## rhombohedral Y₂SeH₄ in R-3m
vdW-DF-C09 results
volume: 12 Å³ per atom

## triclinic C₄Br₄S₃ in P-1, at 1 gigapascals
rVV10 results
remark: doubtful: two programs disagree under rVV10
hole mass (harmonic mean over directions): 2.663 m_e